Calculated properties

Task: estimate the LAK on r2SCAN geometries result for an O atom (neighbours In at 2.12 Å (which has 4 O), In at 2.20 Å (5 O), Ga at 2.21 Å (4 O), In at 2.44 Å (5 O); 3.09 Å from the defect) at an O vacancy (charge +1; the missing O was bonded to 2 Ga and 1 Zn; nearest metals Ga at 1.8 Å, Zn at 2.1 Å, Ga at 2.5 Å, In at 3.4 Å and In at 3.7 Å) in amorphous InGaZnO4 of low density (5.24 g/cm³) (remark: not checked against measurements; a learned potential made the glass; this form is never the stable one in HSE06).
Answer: isotropic component of the ¹⁷O hyperfine tensor -70.7 MHz, ¹⁷O hyperfine tensor eigenvalue closest to zero -58.0 MHz, ¹⁷O hyperfine principal value (intermediate in magnitude) -58.5 MHz and principal ¹⁷O hyperfine coupling constant of largest magnitude -95.6 MHz